DFT results

WC predicts that Mn<sub>Cr</sub> (site 1 of 2) in CaCrF<sub>5</sub> (C2/m, #12) (1 of 4 replaced) (remark: doubtful: it includes the strain energy of another functional's geometry) has a substitution energy of 0.88 eV.

PBEsol gives Ti<sub>5</sub>AuIn<sub>4</sub> (P4/mmm, #123) a calculated band gap of 0.00 eV.

BEEF-vdW gives In<sub>Al</sub> in MoCuAl<sub>4</sub> (I4/mmm, #139) (1 of 16 replaced) (remark: doubtful: it includes the strain energy of another functional's geometry) a substitution energy of 0.64 eV.

r2SCAN predicts that v<sub>Bi</sub> (q = 0) (site 2 of 3) in Cs<sub>4</sub>TlBi<sub>3</sub> (Pmm2, #25) (32 atoms/cell) has a mean outward shift of the defect site's first shell of neighbours of -0.289 Å and a largest shift of a host atom of 0.290 Å.

r2SCAN gives Br<sub>Cl</sub> in Rb<sub>2</sub>NbCl<sub>6</sub> (Fm-3m, #225) (1 of 24 replaced) a lattice constant a of 10.10 Å, a mean distance from the doped site to its nearest neighbour of 2.575 Å and a change in volume per atom of 0.813 %.

HSE12 gives magnesium hexafluorostannate(11-20) (R-3, #148) (5.3-Å-thick slab) an electron affinity of 3.77 eV.

r2SCAN gives N<sub>S</sub> in KScS<sub>2</sub> (R-3m, #166) (3.12% N doping) a lattice constant a of 3.809 Å, a lattice constant c of 21.80 Å, a mean distance from the doped site to its 3 nearest neighbours of 2.068 Å and a change in volume per atom of -0.776 %.

HSE06 predicts that Ru<sub>Ge</sub> in Bi<sub>2</sub>Ge<sub>3</sub>O<sub>9</sub> (P6<sub>3</sub>/m, #176) (1 of 6 replaced) has a calculated widest gap near the Fermi level of 2.765 eV and a calculated gap between filled and empty levels of 2.765 eV.

PBEsol gives MgZn<sub>3</sub>O<sub>4</sub> (P2<sub>1</sub>/m, #11) a formation energy of -1.71 eV per atom.

r2SCAN+SOC gives Ir<sub>V</sub> in B2 VRu (Pm-3m, #221) (1 of 16 replaced) a substitution energy of -0.09 eV.

HSE06 predicts that a neutral H interstitial in Mg5Zn3 (P63/mcm) (32-atom cell) has a density of states within about 0.4 eV of the Fermi level of 0.281 states/eV per atom.

PET-OMAD-S+D3(BJ) (machine-learned potential) gives cesium bromide(10-10) (P6<sub>3</sub>/mmc, #194) (12.9-Å-thick slab) a surface energy of 0.26 J/m².

r2SCAN+rVV10 gives potassium hexafluoroarsenate(001) (C2/m, #12) (16.8-Å-thick slab) a surface energy of 0.13 J/m².

r2SCAN gives a sheet of TaWMoSe6 (Cm) (1 layer) a work function of 5.42 eV.

r2SCAN50 predicts that v<sub>Al</sub> (q = 0) (site 1 of 3) in InGa<sub>3</sub>Al<sub>3</sub>N<sub>7</sub> (R3m, #160) (42 atoms/cell) has a calculated gap between filled and empty levels of 3.000 eV, a net spin moment of the cell of 3 μB and a largest spin moment on one atom of 0.713 μB.

HSE06 predicts that Ba<sub>5</sub>Mg<sub>4</sub>In<sub>4</sub>(101) (C2/m, #12) (14.1-Å-thick slab) has a calculated band gap of 0.00 eV.

MACE-MPA-0 (machine-learned potential) gives BaTaNO<sub>2</sub> (Imma, #74) a volume of 14.3 Å³ per atom.

RS-DDH+SOC gives O<sub>i</sub> (q = 0) in MgCd<sub>2</sub>S<sub>2</sub>Te (P3m1, #156) (24 atoms/cell) a calculated widest gap near the Fermi level of 1.516 eV and a calculated gap between filled and empty levels of 1.516 eV.

HSE06 predicts that MgHgZn<sub>2</sub>S<sub>4</sub>(11-20) (R3m, #160) (7.8-Å-thick slab) has an electron affinity of 3.59 eV.

r2SCAN gives Sn<sub>5</sub>Ge<sub>9</sub> (Imm2, #44) a lattice constant a of 4.235 Å, a lattice constant b of 4.244 Å and a lattice constant c of 42.20 Å.

HSE06 gives S<sub>Sb</sub> (next to 4 Ga) in Ga<sub>3</sub>Al<sub>2</sub>P<sub>3</sub>Sb<sub>2</sub> (R3m, #160) (1 of 8 replaced) a density of states within about 0.4 eV of the Fermi level of 0.143 states/eV per atom.

HSE06 predicts that Cs<sub>Au</sub> (q = 0) in CsAuTe (Pmma, #51) (24 atoms/cell) has a mean outward shift of the defect site's first shell of neighbours of 0.088 Å and a largest shift of a host atom of 0.882 Å.

r2SCAN+SOC predicts that Zr<sub>2</sub>Sb(100) (I4/mmm, #139) (10.2-Å-thick slab) has a density of states within about 0.2 eV of the Fermi level of 0.953 states/eV per atom.

PBEsol gives v<sub>Au</sub> (q = 0) (site 2 of 4) in Au<sub>4</sub>AgCu<sub>2</sub>Sn<sub>5</sub> (P3m1, #156) (36 atoms/cell) a density of states within about 0.4 eV of the Fermi level of 0.389 states/eV per atom.

LDA gives v<sub>Se</sub> (q = 0) in NbMoS<sub>2</sub>Se<sub>2</sub> (P-6m2, #187) (24-atom cell, μ<sub>i</sub> = μ<sub>i</sub>(pure element)) (remark: doubtful: it includes the strain energy of another functional's geometry) a formation energy of 3.36 eV.

rMS-RPBEl gives V<sub>4</sub>MnMo<sub>3</sub> (Im-3m, #229) (remark: doubtful: it includes the strain energy of another functional's geometry) an energy of mixing from VMo and VMn in the Pm-3m structure of 48.75 meV/atom.

rVV10 gives Sb<sub>Te</sub> in HfVS<sub>2</sub>Te<sub>2</sub> (P2/m, #10) (1 of 8 replaced) a density of states within about 0.4 eV of the Fermi level of 0.631 states/eV per atom, a spin polarisation near the Fermi level of 51.36 %, a net spin moment of the cell of 5.069 μB and a largest spin moment on one atom of 1.384 μB.

When Se (hexagonal, P3121) is measured, the band gap is 1.74 eV (300 K). HSE06+D3(BJ) gives Se (C2221) a calculated band gap of 1.61 eV.

TPSS gives v<sub>At</sub> (q = 0) in Ca<sub>2</sub>SbAt (R-3m, #166) (28 atoms/cell) a net spin moment of the cell of 1 μB and a largest spin moment on one atom of 0.014 μB.

LDA gives H<sub>2</sub>MnSeO<sub>5</sub> (C2/c, #15) (remark: not the ground state) a largest spin moment on one atom of 4.769 μB.

r2SCAN predicts that Hf substituting for Ta in Ta2Pt (I4/mcm) (1 in 16) has a density of states within about 0.4 eV of the Fermi level of 0.711 states/eV per atom.

PBEsol predicts that BaFeSi<sub>3</sub>(100) (I4mm, #107) (12.7-Å-thick slab) (remark: doubtful) has a work function of 3.25 eV.